DFT results

PBEsol predicts that Zr2CrMnCo2 [#63] (+3% (100) biaxial strain) (remark: doubtful) has a longest Cr bond length in the first coordination shell of 2.489 Å and a strain component in the direction normal to (100) of -1.912 %. r2SCAN gives CsCr5Se8 [#12] (under 1.5 GPa pressure) a longest Cr bond length in the first coordination shell of 2.648 Å and a change in cell volume of -2.719 %. r2SCAN gives Ta6CrMo5 [Immm] (+3% biaxial strain in the (010) plane) a longest Cr bond length in the first coordination shell of 2.791 Å and a strain component in the direction normal to (010) of -2.293 %.